First-principles data

## the transition state of the gas-phase protolysis ReF6 + (CH3)2NNH2 → Re(CH3N(CH3)NH)F5 + HF, doublet path
ωB97X-D3(BJ) results
Re-F distance (breaking bond): 2.23 Å
Re-F Mayer bond order (breaking bond): 0.42
H-N distance (breaking bond): 1.22 Å
H-N Mayer bond order (breaking bond): 0.51
Re-N distance (forming bond): 2.09 Å
Re-N Mayer bond order (forming bond): 1.33

## the gas-phase ligand exchange ReF6 + BCl3 → ReClF5 + BCl2F
ωB97X-D3(BJ) results
Re-F distance (reacting bond in the first reactant): 1.82 Å
Re-F Mayer bond order (reacting bond in the first reactant): 1.07
Hirshfeld charge on the Re in the first reactant: 0.92 e
B-Cl distance (reacting bond in the second reactant): 1.74 Å
B-Cl Mayer bond order (reacting bond in the second reactant): 1.33
Hirshfeld charge on the B in the second reactant: 0.16 e